F₂ adsorbed on the Mo(110)(2×1)-O surface with O in threefold hollows at 1/2 ML (coverage 0.89 per nm², reacted: split into 2 × F (on Mo), 1 F-F bond opened) was studied in vdW-DF2, where its shortest adsorbate–surface F–Mo distance equals 2.16 Å.